DFT results

Fe2PtNi (Pmmm); PBE; density of states within about 0.2 eV of the Fermi energy 0.649 states/eV per atom; ⟨v_F⟩ 4.145 10⁵ m/s; spin polarisation in the vicinity of the Fermi level -50.76 %; largest on-site spin moment 2.821 μB
Sr₂CoH₆ (Fm3̄m), (111) surface plane, 4.3 Å film; PBEsol; density of states within about 0.2 eV of the Fermi energy 0.363 states/eV per atom
MnPdGe (P6̄2m), (101̄0) surface plane, 10.2 Å film; r2SCAN; density of states within about 0.2 eV of the Fermi energy 0.346 states/eV per atom; spin polarisation in the vicinity of the Fermi level -5.98 %; largest on-site spin moment 3.955 μB
CaFe₂P₂, (101)-oriented film, about 7 Å thick, with As for the outermost P; PBE; density of states within about 0.2 eV of the Fermi energy 0.808 states/eV per atom; spin polarisation in the vicinity of the Fermi level -34.68 %; largest on-site spin moment 1.887 μB